{"formula": "MgCd7Se3Te5", "sg": "Cm, #8", "case": "+1% strain along [010], no Poisson relaxation", "xc": "PBE", "average nearest-neighbor distance ⟨dNN⟩ [Å]": 2.756, "minimum first-shell coordination distance d_min of Mg [Å]": 2.674, "d_max from Mg to its first coordination shell [Å]": 2.865}